DFT results

Compound; Symmetry; Functional; Result
C11H9AgCl4N2O2; P2_1, #4; r²SCAN+rVV10; hole eff. mass (b direction) 3.4 m0
Na2AgYBr6; R3, #146; r²SCAN+rVV10; "hole eff. mass (ab plane) 4.5 m0; m*h,∥c 3.5 m0"
Na2TlSbBr6; R3, #146; r²SCAN+rVV10; "hole eff. mass (ab plane) 0.88 m0; m*h,∥c 0.89 m0"
KBi3O4Br2; Amm2, #38; DFT (r2SCAN); "hole eff. mass (b direction) 1.1 m0; m*h,∥c 2.7 m0; hole effective mass along a 25 m0"